First-principles data

Cl5 Cr1 Li2 O1 [Cm]
functional: HSE
mean distance from the Cl site to its first shell of neighbours: 2.389 Å

Cl4 Rb1 S1 Ta1 [C2]
functional: r2SCAN+D3(BJ)
mean distance from the Cl site to its first shell of neighbours: 2.366 Å